DFT results

ferroelectric orthorhombic HfO2, Hf monovacancy, charge -1, spin 1/2, about C1 symmetry, nucleus: Hf with 7 O at 2.05 to 2.31 Å, 4.16 Å from the atom with the most spin | PBEsol on HSE06 geometries (remark: the state is in doubt; the electron may be partly the host's own; the isotropic part lacks core polarization) | isotropic ¹⁷⁷Hf hyperfine coupling a: 1.64 MHz | axial ¹⁷⁷Hf hyperfine coupling b (A∥ = a + 2b): 0.39 MHz
dissociative electron capture by ScS to give Sc + S⁻ in the gas phase | CCSD(T)//ωB97X-D3(BJ) (remark: not checked against measurements) | thermochemical threshold energy at 0 K: 2.77 eV
clean Ru(0001), reaction aniline → C6H6N* + H* (by C-H scission), at a gas pressure of 10 Pa, in a 1.01 nm² simulation cell | transition-state theory on r2SCAN+rVV10 (remark: this method missed its lab check on sticking probabilities) | log10 of the prefactor of the reaction from the adsorbed state in s⁻¹ (250 °C): 13.1 | log10 of the rate constant of the reaction from the adsorbed state in s⁻¹ (250 °C): 5.4
Mg-Hf co-doped wurtzite GaN with 25% Mg and 25% Hf on the cation sites, cell and ions relaxed to zero stress, single Ga24Mg12Hf12N48 SQS cell | DFT (LDA) (remark: not checked against measurements) | electromechanical coupling kt²: 25.0 %
Ga-substituted h-BN monolayer with an adjacent V_N, Ga on the B sublattice, free-standing | dielectric-dependent range-separated hybrid r2SCAN (remark: such values missed their lab check) | transition level above valence band (+1/0): 2.93 eV | transition level relative to the vacuum level (+1/0): -4.92 eV | transition level above valence band (0/-1): 5.73 eV | transition level relative to the vacuum level (0/-1): -2.11 eV
the reaction H2* + Cl* → HCl* + H* on Mo/Si-terminated tetragonal MoSi2(110) | harmonic transition-state theory on r2SCAN+rVV10//rev-vdW-DF2 (remark: the same calculation in rev-vdW-DF2 missed its lab check on barriers) | log10 of the forward rate constant in s⁻¹ (200 °C, per site at unit coverages): -2.3 | log10 of the forward rate constant in s⁻¹ (300 °C, per site at unit coverages): 0.2 | log10 of the forward rate constant in s⁻¹ (400 °C, per site at unit coverages): 2.0 | log10 of the backward rate constant in s⁻¹ (300 °C, per site at unit coverages): 11.4
hydroxyl-terminated α-Al2O3(0001) at a bridging OH coverage of 15.3 nm⁻², O atom (in a molecule with no bond to the surface; bonded to H and C; accepting an H bond from O, donating an H bond to O) of intact adsorbed hexafluoroacetylacetone (enol), θ = 0.73 nm⁻² | r2SCAN ΔSCF on r2SCAN+rVV10 geometries (remark: its lab check passed, but had no case like this; at best metastable, as a reacted form is lower) | initial-state part of the O 1s shift (relative to the substrate's own line): 4.62 eV
amorphous SiO2 surface with an OH density of 4.1 nm⁻², reaction Ru(tmm)(CO)3 → Ru(tmm)(CO)2* + CO (Ru(tmm)(CO)3 = tricarbonyl(trimethylenemethane)ruthenium) at a full inhibitor layer of benzotriazole (bound by benzotriazole + OH* → C6H4N3* + H2O; 2.1 per nm²), slab cell with a surface area of 1.45 nm² | HSE06-D3(BJ)//r2SCAN+rVV10 (remark: not checked against measurements; one patch of a glass that a learned potential made; the slab has a lower form) | reaction energy (from the separated reactants to the adsorbed products): 0.96 eV | reaction energy (from the separated reactants to the separated products): 1.20 eV
interstitially incorporated In in H-containing amorphous SiBCN (8% H), charge state +3, EF at midgap, averaged over the lowest-energy site of each cell | HSE06 on r2SCAN geometries (remark: not checked against measurements; the glass is a bond-switching model; the guest binds to a flaw of the glass in some cells; the glass settled further in some cells) | solution energy (against a free In atom): -0.17 eV
SiI2N(C(CH3)(NCH3))(CH3)* → SiIN(C(CH3)(NCH3))(CH3)* + I* on Si-terminated RhSi(011) (MnP-type, b < a < c) | RPBE//rev-vdW-DF2 (remark: not checked against measurements) | reaction energy (each species adsorbed separately): -0.75 eV
aqueous [In(C3H6NO3)(H2O)4]²⁺ ion, octahedral, singlet, ligand bound by 1 amine N and 1 carboxyl O, protonated at alcohol O; ligand, in any protonation state: L-serinate | ωB97M-V/SMD//B3LYP-D4 with 12 explicit outer waters | total intrinsic atomic orbital charge on the outer waters: 0.66 e
an isolated pair of neutral Ti and Fe atoms, lowest electronic state found, head-on collision, by centre-of-mass energy | scalar-relativistic r2SCAN (remark: not checked against measurements) | distance of closest approach (at 300 eV): 0.687 Å | distance of closest approach (at 1000 eV): 0.507 Å | distance of closest approach (at 3000 eV): 0.341 Å
alpha-GeTe [R3m], F on Te's site, with the pure elements as reservoirs | rev-vdW-DF2 with HSE06 band edges (remark: not checked against measurements) | formation energy with Fermi level in mid gap: -1.50 eV | most stable charge with Fermi level in mid gap: 1 e
clean Cu(100), ordered monolayer of the phosphonic acid C12H11O3P (R-PO(OH)2 → RPO3H* + ½ H2, R = biphenyl-4-yl), molecules packed at 5.26 per nm², 2 to a cell | rev-vdW-DF2 (remark: this kind of calculation missed its lab check; a proton has passed between the heads, so the equation gives their average form) | monolayer thickness (from the uncoated surface's top atom to the molecules', not counting H): 11.5 Å
neutral Xe atom interacting with a neutral Ba atom in vacuum, lowest unrestricted SCF solution located | scalar-relativistic r2SCAN | net number of unpaired spins (2.6 Å apart): 0.00 | net number of unpaired spins (2.8 Å apart): 0.00 | net number of unpaired spins (3 Å apart): 0.00 | net number of unpaired spins (3.25 Å apart): 0.00 | net number of unpaired spins (3.5 Å apart): 0.00 | net number of unpaired spins (3.75 Å apart): 0.00
diamond cubic Si [Fd-3m, no. 227], Mn interstitial defect, charge +1, spin 2, about C3v symmetry, nucleus: Si with 4 Si at 2.35 to 2.43 Å and 1 Mn at 2.40 Å, 2.4 Å from the atom with the most spin | DFT-HSE06 (remark: the isotropic part lacks core polarization) | principal ²⁹Si hyperfine value (smallest in size): 13.7 MHz | principal ²⁹Si hyperfine value (middle in size): 13.7 MHz | principal ²⁹Si hyperfine value (largest in size): 17.8 MHz